{"compound": "O vacancy with 2 of its neighboring O swapped for 2 N, near the a-ZrO2/a-Al2O3 interface", "system": "within non-crystalline Al2O3, 0.1 Å from interface no. 1", "method": "r²SCAN", "remark": "one site in one model; involves a charge at which two N have bonded as N2 or its anion; a nearby site is lower; a lower state of another sort isn't counted; includes a wider rearrangement of the stack; an unsure charge correction; the same calculation in HSE06 missed its lab check", "(+6/+4) charge transition level above the VBM of amorphous ZrO2 [eV]": 1.38}